We ran r2SCAN on HfWB2 [Amm2] and found that its ΔEf is -0.71 eV/atom.
When Na2ZnSiTe4 [I-4] (at 2 GPa) is calculated with TASK, the electron band mass is 0.89 m_0.
We ran PET-MAD-S 1.6 (machine-learned potential) on Zr4TiTaN6 [Amm2] and found that its G_VRH is 174.3 GPa, its Young's modulus (Voigt–Reuss–Hill average) is 420.2 GPa, its Poisson's ratio from the Hill-averaged bulk and shear moduli is 0.205, its aggregate compressional wave velocity VP is 7.546 km s⁻¹, its polycrystalline transverse sound velocity is 4.596 km s⁻¹ and its elastic Debye temperature θD is 672.3 K.
We ran HSE06 on In2B2NAs3 [Amm2] (at 6 GPa) and found that its theoretical electronic band gap is 0.00 eV.
We ran r2SCAN on UPO [P4/nmm] (remark: doubtful) and found that its elastic stiffness coefficient c13 is 68.85 GPa, its elastic stiffness coefficient c33 is 281.4 GPa, its elastic stiffness coefficient c44 is 94.56 GPa, its Poisson's ratio from the Hill-averaged bulk and shear moduli is 0.241, its aggregate compressional wave velocity VP is 4.756 km s⁻¹ and its polycrystalline transverse sound velocity is 2.778 km s⁻¹.
We ran r2SCAN+rVV10 on YbNi2Ge2 [I4/mmm] (+1.5% uniaxial strain along [001]) and found that its cell volume per atom is 15.7 Å³/atom.
When Al5P2As2Sb [C2] (on the lattice of Ga5P2As2Sb) is calculated with GFN1-xTB (tight binding), the G_VRH is 27.28 GPa, the Young's modulus (Voigt–Reuss–Hill average) is 67.31 GPa, the Poisson's ratio from the Hill-averaged bulk and shear moduli is 0.234, the aggregate compressional wave velocity VP is 4.942 km s⁻¹, the polycrystalline transverse sound velocity is 2.913 km s⁻¹ and the elastic Debye temperature θD is 332.3 K.
We ran AM05 on Li5HCl4 [I4/mmm] (+2% uniaxial strain along [110]) and found that its E_strain is 0.939 meV per atom and its σ_uniaxial (tensile > 0) is 0.943 GPa.
When AgMn2GaTe4 [I-42m] (on the lattice of AgCd2GaTe4) is calculated with PBEsol, the density of states N(E) averaged over approximately EF ± 0.2 eV is 0.127 states/eV per atom, the near-EF spin polarization is 5.16 % and the maximum spin magnetic moment on a single atom is 4.246 Bohr magnetons.
We ran GFN1-xTB (tight binding) on Ti2Pt3S3Se7 [P3m1] (at 2 GPa) and found that its density of states N(E) averaged over approximately EF ± 0.4 eV is 0.937 states/eV per atom.
When Al2GeS [I-42d] is calculated with MACE-MPA-0 (machine-learned potential), the elastic stiffness coefficient c44 is 30.87 GPa, the Poisson's ratio from the Hill-averaged bulk and shear moduli is 0.349, the aggregate compressional wave velocity VP is 5.882 km s⁻¹, the polycrystalline transverse sound velocity is 2.829 km s⁻¹ and the elastic Debye temperature θD is 336.3 K.
We ran r2SCAN on La3Pd2Ge4 [C2/m] (-1% uniaxial strain along [010]) and found that its distance from lanthanum to the furthest atom in its first coordination sphere is 3.398 Å and its mean transverse normal strain is 0.406 %.
When In6AlAs2P5 [Cm] is calculated with r2SCAN, the ΔEf is -0.41 eV/atom.
We ran r2SCAN on Sc2GaAlN4 [I-4] and found that its lattice parameter a is 4.691 Å, its lattice constant c is 9.150 Å, its theoretical density is 4.003 g/cm3, its mean NN distance is 1.963 Å, its shortest Ga–X distance (X in the first shell) is 1.975 Å and its distance from gallium to the furthest atom in its first coordination sphere is 1.975 Å.
When Ga4BP5 [R3m] is calculated with vdW-DF2, the ΔEf is -0.26 eV/atom.
We ran PBEsol on NaK3ZrSe2S2 [Cmm2] and found that its G_VRH is 3.08 GPa, its Young's modulus (Voigt–Reuss–Hill average) is 8.17 GPa, its median optical transition energy E_med is 5.597 eV, its Poisson's ratio from the Hill-averaged bulk and shear moduli is 0.327 and its aggregate compressional wave velocity VP is 2.699 km s⁻¹.
When Ba2CoB2O6 [R-3m] is calculated with mBEEF, the near-EF spin polarization is -100 % and the maximum spin magnetic moment on a single atom is 2.665 Bohr magnetons.
We ran SCAN on AgCdSeF [P4/nmm] and found that its density of states N(E) averaged over approximately EF ± 0.2 eV is 0.119 states/eV per atom.
When Fe3B [Pnma] (+1% biaxial strain in the (010) plane) is calculated with HISS, the theoretical electronic band gap is 0.00 eV.
When Fe3PtPdNi7 [Fmmm] (Fmmm order with 100% unlike pairs) is calculated with EAM (force field), the polycrystalline transverse sound velocity is 2.389 km s⁻¹ and the elastic Debye temperature θD is 353.0 K.
When Ga2Al2NP3 [P3m1] (-1.5% uniaxial strain along [0001]) is calculated with PBEsol (remark: doubtful: the gap is so narrow that the bands may be inverted), the electron band mass is 0.15 m_0.
When a sheet of ordered PbSe0.5Te0.5 is calculated with r2SCAN (remark: doubtful), the electron affinity χ is 3.24 eV.
When SiCl4 [I-43m] is calculated with AFQMC, the cohesive energy per atom is 3.468 eV/atom.
When La3IrNi2Pb3 [P-62m] (-2.25% biaxial strain in the (0001) plane) is calculated with HSE06, the theoretical electronic band gap is 0.00 eV.